DFT results

bare amorphous InGaZnO4, C atom (bonded to 3 H and N; one of 6 alike) of intact adsorbed HfCp(NMe2)3, coverage 0.86 per nm² by PBEsol ΔSCF on r²SCAN+rVV10 geometries (remark: its lab check passed, but had no case like this; one small patch, and a learned potential made the glass) → C 1s core-electron binding energy (CEBE) from the adsorbate-free substrate's vacuum level on a scale anchored to one measured line 290.92 eV